{"formula": "SiCl3N(CH3)2 on the mixed cobalt/silicon-terminated CoSi2 (110) surface", "xc": "r²SCAN+rVV10//rev-vdW-DF2", "remark": "the same calculation in rev-vdW-DF2 missed its lab check on binding energies", "Gibbs free energy change on adsorption (harmonic) at 200 °C and 10 Pa [eV]": 0.54, "Gibbs free energy change on adsorption (harmonic) at 300 °C and 10 Pa [eV]": 0.80, "Gibbs free energy change on adsorption (harmonic) at 400 °C and 10 Pa [eV]": 1.07}
{"formula": "a-InGaZnO4 (low density, 4.75 g/cc)", "case": "Ga atom (neighbours O at 1.85, 1.85, 1.87 and 1.88 Å; nearest metal In at 3.06 Å; 3.54 Å from the defect) at an O vacancy holding one H (charge 0; as H on metal; the missing O was bonded to 2 In and 1 Ga; nearest metals Ga at 1.7 Å, In at 2.7 Å, Zn at 3.3 Å, Ga at 3.3 Å and In at 3.4 Å)", "xc": "LAK on r²SCAN geometries", "remark": "a learned potential made the glass", "s-channel spin population in the atom's projector augmented-wave sphere [electrons]": 0.004, "p contribution to the atom's net spin in its projector augmented-wave (PAW) sphere [electrons]": 0.000, "atomic d spin population ρ_d within the PAW radius [electrons]": 0.002}
{"formula": "non-crystalline In–Ga–Zn oxide with [In]:[Ga]:[Zn] = 1:3:2", "case": "Zn atom (bonded to 4 O; 2.94 Å from the defect) at an O vacancy holding two H (charge +2; as one H on metal and a hydroxyl; the missing O was bonded to 1 In, 1 Ga and 2 Zn; nearest metals Ga at 1.7 Å, Zn at 2.1 Å, Zn at 2.3 Å, In at 2.8 Å and Ga at 3.5 Å)", "xc": "DFT-r2SCAN", "remark": "such values missed their lab check; a learned potential made the glass", "⁶⁷Zn quadrupolar coupling constant C_Q [MHz]": 18.5, "electric field gradient asymmetry parameter": 0.77}
{"formula": "wurtzite GaN", "sg": "P63mc", "case": "vacancy of N next to interstitial H, net spin 0 μB at charge +2 and 1 μB at charge +1", "xc": "DD-r²SCAN", "remark": "one charge is never the lowest (negative U); such values missed their lab check", "structural relaxation energy of the q = +2 state from the atomic positions of the q = +1 state [eV]": 1.32}
{"formula": "fluorinated alpha-Al2O3(0001), 15.3 F/nm²", "case": "ligand transfer F* + Zn(CH3)2 → CH3* + ZnF(CH3), which hands CH3 to a top Al atom (originally bonded to 3 O and 3 F), 1.37 nm^2 surface supercell", "xc": "r²SCAN+rVV10", "remark": "a surface atom is also pulled from its site; the product has a lower form", "difference in zero-point vibrational energy between the separated products and the separated reactants [eV]": -0.01}
{"formula": "TiN(111) covered by 2/3 ML O + 1/3 ML OH, both on the N sites that continue the bulk lattice", "case": "N atom (bonded to 2 H, and to Ti of the surface) of intact adsorbed NH2, coverage 1.08 × 10¹⁴ cm⁻²", "xc": "r²SCAN ΔSCF on r²SCAN+rVV10 geometries", "remark": "not checked against measurements; an idealized termination; at best metastable, as a reacted form is lower; a bond of the surface opens", "initial-state N 1s binding energy shift (vs. N bound to 3 H in gaseous NH3, work function of the adsorbate-free surface added) [eV]": 0.55}
{"formula": "α-silicon nitride", "case": "point defect Al_{i}", "xc": "DD-RSH-CAM", "r_min(Al–N), charge state q = +3 [Å]": 1.93, "r_min(Al–N), charge state q = +2 [Å]": 1.96, "r_min(Al–N), charge state q = -2 [Å]": 1.84, "r_min(Al–N), charge state q = -3 [Å]": 1.82}
{"formula": "w-aluminum nitride", "case": "point defect Sn_{Al}, net charge +1 e", "xc": "DFT-r2SCAN", "off-center displacement of Sn [Å]": 0.02}
{"formula": "aqueous cleavage of the Si-O bond of Si(OSi(OH)3)2(OH)-OSi(OH)3 (a cluster model of SiO2) by HF with H3O⁺", "case": "3 extra explicit H2O, [preassociated etchant] = 1 M, associative mechanism", "xc": "ωB97M-V/SMD//B3LYP-D4", "remark": "this method missed its lab check", "G(reactant complex) − G(separated reactants) at 25 °C [kJ mol⁻¹]": 25.4, "relative Gibbs energy of TS1 (Si-F bond forming and H transfer, 25 °C, separated reactants taken as zero) [kJ mol⁻¹]": 63.9, "free energy of the adduct intermediate relative to the isolated reactants at 25 °C [kJ mol⁻¹]": 50.8, "free-energy change from the separated reactants to the second transition state (Si–O bond scission accompanied by hydrogen transfer) at 25 °C [kJ mol⁻¹]": 56.8, "G(product complex) − G(separated reactants) at 25 °C [kJ mol⁻¹]": 18.2}
{"formula": "the gas-phase dissociative electron attachment e⁻ + CrOCl3 → CrOCl2 + Cl⁻", "xc": "CCSD(T)//ωB97X-D3(BJ)", "remark": "not checked against measurements; some of this molecule's thresholds have a large triples correction", "thermochemical threshold E_th(0 K) [eV]": -1.17}
{"formula": "solid Ni(C12H28NP2STe)2 (C12H28NP2STe has SMILES CC(C)P(=S)(N=P([Te-])(C(C)C)C(C)C)C(C)C)", "case": "crystalline molecular solid, P-1 symmetry, primitive-cell Z = 1", "xc": "PBE0-D4//rev-vdW-DF2", "remark": "the same calculation in rev-vdW-DF2 missed its lab check on differences between like compounds", "sublimation energy excluding zero-point and thermal contributions [kJ mol⁻¹]": 200.3, "sublimation enthalpy ΔH_sub at 298 K [kJ mol⁻¹]": 197.5, "van der Waals (D4) contribution to the static-lattice sublimation energy [kJ mol⁻¹]": 221.3}
{"formula": "Ag on free-standing pristine 1L h-BN under +4% biaxial strain (tensile)", "xc": "RPBE on r²SCAN+rVV10 geometries", "remark": "the same calculation in r2SCAN+rVV10 missed its lab check", "binding energy at the most stable site, relative to the free atom (positive = bound) [eV]": -0.20, "transition-state energy for penetration relative to the free atom [eV]": 8.25}
{"formula": "NH3 adsorbed on hydroxylated monoclinic ZrO2(-111), with 4.5 bridging OH per nm²", "case": "coverage 0.75 per nm², intact", "xc": "rev-vdW-DF2//r²SCAN+rVV10", "remark": "not checked against measurements; a bond of the surface opens", "adsorption energy E_ads (negative = exothermic) [eV]": -1.18}
{"formula": "H2S adsorbed at a hydroxylated wurtzite ZnO(0001) surface bearing 5.6 OH in bridging sites per nm²", "case": "molecularly adsorbed at 0.92 per nm²", "xc": "r²SCAN+rVV10", "remark": "not checked against measurements; the slab has an unscreened polarization field; at best metastable, as a reacted form is lower in r2SCAN+rVV10; a bond of the surface opens", "adsorption energy E_ads (negative = exothermic) [eV]": -0.49}
{"formula": "amorphous In-Zn-O with In:Zn = 1:3", "case": "H on metal at an O vacancy holding two H (charge +2)", "xc": "HSE06 on r²SCAN geometries", "remark": "such values missed their lab check, which had only other elements; a learned potential made the glass", "mean magnitude of the ²H quadrupolar coupling constant C_Q over 4 sites [MHz]": 0.047, "lowest absolute value of C_Q(²H) across 4 sites [MHz]": 0.039, "max. absolute ²H QCC (C_Q, 4 sites) [MHz]": 0.054, "1σ spread in the magnitude of C_Q(²H) across 4 sites [MHz]": 0.007}
{"formula": "T-phase (P42/nmc) Hf0.5Zr0.5O2 (110) film with 8 layers of metal ions and vacuum on both sides", "case": "Miller indices referred to a 3.6 × 3.6 × 5.2 Å cell, alternating Hf and Zr planes, 2 H2O adsorbed per 26 Å² cell on each surface", "xc": "r²SCAN+rVV10", "remark": "not checked against measurements; it may have no barrier to the lower form; only metastable", "average bond distance in metal layer 1 counting inward from the surface (mean of top and bottom) [Å]": 2.192, "average bond distance in metal layer 2 counting inward from the surface (mean of top and bottom) [Å]": 2.129, "average bond distance in metal layer 3 counting inward from the surface (mean of top and bottom) [Å]": 2.156, "average bond distance in metal layer 4 counting inward from the surface (mean of top and bottom) [Å]": 2.149}
{"formula": "gas-phase dissociative electron attachment e⁻ + CH2SiMe3 → SiMe3⁻ + CH2", "case": "parent molecule: trimethylsilylmethyl radical", "xc": "B2GP-PLYP-D3(BJ)//ωB97X-D3(BJ)", "remark": "not checked against measurements", "thermochemical threshold E_th(0 K) [eV]": 3.53}
{"formula": "the gas-phase ion-pair formation e⁻ + BH2(AsH3) → BH2⁻ + AsH3⁺ + e⁻", "xc": "r²SCAN-D4//ωB97X-D3(BJ)", "remark": "not checked against measurements; a ground state's spin is unsure; the neutral has a lower form", "thermochemical threshold E_th(0 K) [eV]": 10.45}
{"formula": "adsorbate-free Ag(111) surface", "case": "ordered monolayer of the carboxylic acid C13H26O2 (R-COOH → RCOO* + ½ H2, R = dodecyl), Γ = 5.56 molecules nm⁻², 2/cell", "xc": "r²SCAN+rVV10 on rev-vdW-DF2 geometries", "remark": "this kind of calculation missed its lab check; such changes were mostly too negative", "work function change upon coating [eV]": -0.21}
{"formula": "the gas-phase dissociative ionization e⁻ + GaCl(OMe) → Ga(OMe)⁺ + Cl + 2 e⁻", "xc": "PBE0-D3(BJ)//ωB97X-D3(BJ)", "remark": "not checked against measurements", "thermochemical threshold E_th(0 K) [eV]": 11.07}
{"formula": "GaBr2⁻ formation by electron attachment to gas-phase GaFBr2 with loss of a neutral fluorine atom", "xc": "PBE0-D3(BJ)//ωB97X-D3(BJ)", "remark": "not checked against measurements", "thermochemical threshold E_th(0 K) [eV]": 1.90}
{"formula": "Ta(NMe2)5 adsorbed on bare anatase TiO2(101)", "case": "molecularly adsorbed at 0.52 per nm²", "xc": "rev-vdW-DF2//r²SCAN+rVV10", "remark": "not checked against measurements", "adsorption energy E_ads (negative = exothermic) [eV]": -1.03}
{"formula": "m-phase HfO2 (P21/c) with a tin content of 6.25% of all cations", "case": "epitaxially strained to the (111) plane of the polar phase at +2% biaxial strain, in its own lowest-energy orientation, single Hf30Sn2O64 SQS", "xc": "r²SCAN+rVV10", "cell volume divided by the number of cation sites [Å³]": 33.17, "(σ_xx + σ_yy)/2 with z along the plane normal, tensile positive [GPa]": -2.5}
{"formula": "solution-phase reaction H2O + Ge(OH)(GeH3)3 → GeH4 + Ge(OH)2(GeH3)2 (solvent: water)", "case": "non-ionized species at 1 mol·L⁻¹ in pure water, solvent not modeled explicitly", "xc": "r²SCAN-D4/SMD//B3LYP-D4", "remark": "checked against only a few measurements", "ΔG of reaction (25 °C) [kJ mol⁻¹]": -11.3}